Simulation summary

Formula  Space group  System  Method  Remark  Result
barium copper sulfur fluoride  P4/nmm  Pm substituting for Cu, optimal growth conditions for forming the defect  r²SCAN with HSE06 band edges  further charges may be stable  formation energy with the Fermi level at midgap 4.86 eV
In(TeO3)Cl  P2_1/c  -  r²SCAN+rVV10  -  heat of formation -1.47 eV atom⁻¹
C-type scandium oxide  -  missing Sc atom complexed with Mg substituting for Sc  PBE0  the host may rearrange around v_Sc(+1)  pair binding energy (positive = bound) for (Mg(Sc)–v(Sc))^0 from Mg(Sc)^-1 + v(Sc)^+1 0.82 eV
lanthanum zirconium antimonide La3ZrSb5  P6_3/mcm  (10-10) facet, La termination above Sb  r²SCAN+rVV10  -  La surface-atom displacement along the outward normal, referenced to the slab center -0.25 Å
Ta3NbTe8  R-3m  -  r²SCAN+rVV10  -  calculated energy band gap of an isolated layer 0.00 eV
Mg3ZnO4  Cmmm  (241) surface, ending in Mg3ZnO4 over Mg3ZnO4, from the bulk band edges  HSE06  -  conduction band minimum below the vacuum level 1.05 eV
PdGeSeS2  C2/m  F substituting for S, 4i position, fractional coordinates 0.13, 0, 0.96  r²SCAN+rVV10 with HSE06 band edges  -  E(+1/0) - E_VBM 1.15 eV; E_CBM - E(+1/0) 0.89 eV; E(0/-1) - E_VBM 1.32 eV; E_CBM - E(0/-1) 0.73 eV
ferroelectric LiNbO3  R3c  Sn on Nb's site  r²SCAN with HSE06 band edges  further charges may be stable  unpaired-spin count for q = +3 0.00; unpaired-spin count for q = 0 1; unpaired-spin count for q = -1 0.00